Calculated properties

Q: What does r2SCAN+rVV10 give for the reaction 1/2 O2(g) → O(surface) on O-decorated MoS2 single layer, 0.7 O adatoms per nm² (periodic surface cell, 1.40 nm² in area) (remark: not checked against measurements)?
A: The average ΔE of reaction over the coverage range from zero to the present coverage is -0.55 eV.